First-principles data

Crystal & System & Method & Remark & Integrated IR absorption intensity per cell, polarised along the surface normal [km/mol] \\
\hline
amorphous SiO2 surface with 4.1 OH groups per nm² & band of the O-H stretch of hydrogen-bonded OH bonded to Si (the higher in wavenumber of 2 such; one mode per cell) at the reacting site before the step O-H* + Hf(NEtMe)4 → O-Hf(NEtMe)3* + HNEtMe, cell covering 1.5 square nanometres & DFT-PBEsol & not checked against measurements; one small patch, and a learned potential made the glass & 12 \\